| Crystal | System | Method | Remark | Bulk modulus K (VRH) [GPa] | G_VRH [GPa] |
|---|---|---|---|---|---|
| tetragonal (P42/nmc) Hf0.5Zr0.5O2:Tb with Tb at a cation-site fraction of 18.8% and compensating V_O at an O-site fraction of 4.69% | stress-free, one quasi-random Hf13Zr13Tb6O61 cell | r²SCAN+rVV10 | not checked against measurements; the tetragonal cell is distorted, and is tetragonal only on average; nearer to cubic than to tetragonal | 207 | 88 |
| polar orthorhombic HfO2 (space group 29) with cation-site Na at 6.25% and compensating O vacancies on 4.69% of the O sublattice | stress-free, one quasi-random Hf30Na2O61 cell | r2SCAN | not checked against measurements | 193 | 86 |
| polar orthorhombic (Pca21) Hf0.5Zr0.5O2 with K on 6.25% of the cation sites and compensating vacancies on 4.69% of the O sites | stress-free, one quasi-random Hf15Zr15K2O61 cell | r²SCAN+rVV10 | not checked against measurements; a more distorted form of the stress-free polar phase is lower | 191 | 95 |
| polar orthorhombic (Pca21) ZrO2 with Al on 3.12% of the cation sites and H on 1.56% of the anion sites | stress-free, one quasi-random Zr31AlO63H cell | HSE06 | not checked against measurements | 201 | 104 |
| polar orthorhombic (Pca21) Hf0.5Zr0.5O2 with Ca on 6.25% of the cation sites and Ta on 12.5% of the cation sites | stress-free, one quasi-random Hf13Zr13Ta4Ca2O64 cell | LDA | not checked against measurements | 220 | 108 |
| polar orthorhombic Hf0.5Zr0.5O2 (space group Pca2_1) with 12.5% of the cations replaced by La and 6.25% of the anions replaced by F | stress-free, one quasi-random Hf14Zr14La4O60F4 cell | LDA | not checked against measurements | 213 | 94 |
| HfO2 (polar orthorhombic, No. 29) doped with Sr and Ta on 3.12% and 6.25% of the cation sites respectively | stress-free, one quasi-random Hf29Ta2SrO64 cell | HSE06 | not checked against measurements | 210 | 113 |
| layered Y-doped Pca2₁ HfO2, Y on 12.5% of cation sites filling adjacent cation planes ⊥ b in turn, with compensating vacancies on 3.12% of O sites | stress-free, Hf28Y4O62 cell | HSE06 | not checked against measurements | 202 | 97 |
| t-ZrO2 (space group P42/nmc) with 3.12% Sr on cation sites, 1.56% compensating V_O and 1.56% uncompensated V_O, each per O site | stress-free, one quasi-random Zr31SrO62 cell | r²SCAN+rVV10 | not checked against measurements | 188 | 69 |
| HfO2 (polar orthorhombic, No. 29) doped with Mg and W on 6.25% and 6.25% of the cation sites respectively | stress-free, one quasi-random Hf28Mg2W2O64 cell | HSE06 | not checked against measurements | 188 | 106 |
| polar Pca21 HfO2 containing 6.25 La atoms per 100 cation sites and 1.56 compensating vacancies per 100 O sites (dopants successively filling adjacent cation sheets normal to [001]) | stress-free, Hf30La2O63 cell | r²SCAN+rVV10 | not checked against measurements | 210 | 109 |
| polar orthorhombic (Pca21) HfO2 with Sc on 12.5% of the cation sites and W on 6.25% of the cation sites | stress-free, one quasi-random Hf26Sc4W2O64 cell | r²SCAN+rVV10 | not checked against measurements | 201 | 111 |
| polar orthorhombic HfO2 (space group 29) with cation-site Tm at 6.25% and compensating O vacancies on 1.56% of the O sublattice | stress-free, one quasi-random Hf30Tm2O63 cell | r²SCAN+rVV10 | not checked against measurements | 222 | 111 |
| HfO2 (polar orthorhombic, No. 29) doped with Ba and W on 6.25% and 6.25% of the cation sites respectively | stress-free, one quasi-random Hf28Ba2W2O64 cell | r2SCAN | not checked against measurements; uncertain, as one strain is very soft | 146 | 81 |
| HfO2 (polar orthorhombic, Pca2_1) with Mg on 3.12% of cation sites and O-site vacancies of which 1.56% of O sites are compensating and 1.56% uncompensated | stress-free, one quasi-random Hf31MgO62 cell | r²SCAN+rVV10 | not checked against measurements | 219 | 111 |
| polar orthorhombic ZrO2 (space group 29) with cation-site Ho at 12.5% and compensating O vacancies on 3.12% of the O sublattice | stress-free, one quasi-random Zr28Ho4O62 cell | LDA | not checked against measurements; a more distorted form of the stress-free polar phase is lower | 219 | 89 |
| ZrO2 (polar orthorhombic, No. 29) doped with Ca and Nb on 6.25% and 12.5% of the cation sites respectively | stress-free, one quasi-random Zr26Nb4Ca2O64 cell | PBEsol | not checked against measurements | 194 | 93 |
| (Si, Ti) co-doped monoclinic ZrO2 (P21/c) with 3.12% Si and 3.12% Ti on the cation sites | stress-free, one quasi-random Zr30SiTiO64 cell | r²SCAN+rVV10 | not checked against measurements | 197 | 83 |
| P42/nmc tetragonal ZrO2:(Y,H), Y on 3.12% of cation sites, H on 1.56% of anion sites | stress-free, one quasi-random Zr31YO63H cell | r²SCAN+rVV10 | not checked against measurements | 191 | 77 |
| ZrO2 (polar orthorhombic, No. 29) doped with La and W on 12.5% and 6.25% of the cation sites respectively | stress-free, one quasi-random Zr26La4W2O64 cell | r2SCAN | not checked against measurements | 158 | 75 |
| Pca2₁ Hf0.75Zr0.25O2 with 6.25% Si on the cation sites | stress-free, one quasi-random Hf23Zr7Si2O64 cell | HSE06 | not checked against measurements; uncertain, as one strain is very soft | 145 | 67 |
| tetragonal (P42/nmc) Hf0.25Zr0.75O2 with Ca on 6.25% of the cation sites and compensating vacancies on 3.12% of the O sites | stress-free, one quasi-random Zr23Hf7Ca2O62 cell | r²SCAN+rVV10 | not checked against measurements; the tetragonal cell is distorted, and is tetragonal only on average | 199 | 78 |
| (Mg, Nb) co-doped monoclinic Hf0.5Zr0.5O2 (P21/c) with 6.25% Mg and 12.5% Nb on the cation sites | stress-free, one quasi-random Hf13Zr13Nb4Mg2O64 cell | r²SCAN+rVV10 | not checked against measurements | 175 | 94 |
| polar orthorhombic HfO2 (space group Pca2_1) with 12.5% of the cations replaced by La and 6.25% of the anions replaced by F | stress-free, one quasi-random Hf28La4O60F4 cell | HSE06 | not checked against measurements | 191 | 95 |